Computed values

At the PBEsol on HSE06 geometries level, an As_Si-V_Si pair in c-Si (charge 0, spin 1/2, about Cs symmetry, nucleus: Si with 3 Si at 2.34 Å, with the most spin) shows a net spin within the atom's Voronoi cell of 0.399 electrons.